First-principles data

ScMg5Ag4 [P4/mmm] / r2SCAN / ε″ (interband, 3 eV) 6.3 / ε″ (interband, 5 eV) 3.7
Sc2S3-type diytterbium triselenide / r2SCAN+rVV10 / ε″ (interband, 3 eV) 2.6 / ε″ (interband, 5 eV) 4.1
intermetallic ScMgPtAg [F$\bar{4}$3m, #216] / r2SCAN / ε″ (interband, 0.5 eV) 60 / ε″ (interband, 0.75 eV) 57 / ε″ (interband, 1 eV) 24 / ε″ (interband, 1.25 eV) 11 / ε″ (interband, 1.5 eV) 7.2 / ε″ (interband, 2 eV) 7.9
platinum copper germanide (Pt$_7$CuGe$_2$) [I4/mmm, #139] / r2SCAN / ε″ (interband, 3 eV) 11 / ε″ (interband, 5 eV) 6.3
niobium rhodium telluride (NbRhTe$_5$) [Cmcm, #63] / r2SCAN+rVV10 / ε″ (interband, 0.5 eV) 40 / ε″ (interband, 0.75 eV) 18 / ε″ (interband, 1 eV) 19 / ε″ (interband, 1.25 eV) 19 / ε″ (interband, 1.5 eV) 17 / ε″ (interband, 2 eV) 13
intermetallic YZr$_2$Al$_6$ [P6/mmm, #191] / r2SCAN / ε″ (interband, 0.5 eV) 34 / ε″ (interband, 0.75 eV) 24 / ε″ (interband, 1 eV) 20 / ε″ (interband, 1.25 eV) 20 / ε″ (interband, 1.5 eV) 20 / ε″ (interband, 2 eV) 18
intermetallic Sc$_2$CoAu [P4/mmm, #123] / r2SCAN / ε″ (interband, 3 eV) 11 / ε″ (interband, 5 eV) 5.5
yttrium palladium germanide (Y$_2$PdGe$_3$) [Fmmm, #69] / r2SCAN / ε″ (interband, 0.5 eV) 23 / ε″ (interband, 0.75 eV) 20 / ε″ (interband, 1 eV) 14 / ε″ (interband, 1.25 eV) 14 / ε″ (interband, 1.5 eV) 19 / ε″ (interband, 2 eV) 22
intermetallic Y$_2$Cu$_2$Ga$_3$ [C2/m, #12] / r2SCAN / ε″ (interband, 3 eV) 13 / ε″ (interband, 5 eV) 8.4
strontium indium tin nitride (Sr$_2$InSnN) [P2$_1$/m, #11] / r2SCAN+rVV10 / ε″ (interband, 0.5 eV) 0.00 / ε″ (interband, 0.75 eV) 0.06 / ε″ (interband, 1 eV) 0.58 / ε″ (interband, 1.25 eV) 10 / ε″ (interband, 1.5 eV) 13 / ε″ (interband, 2 eV) 12
PaTcSiH$_2$ [Cmcm, #63] / r2SCAN / ε″ (interband, 3 eV) 12 / ε″ (interband, 5 eV) 9.3
intermetallic Sr$_2$PdZn$_3$ [Pmm2, #25] / r2SCAN / ε″ (interband, 3 eV) 4.7 / ε″ (interband, 5 eV) 2.9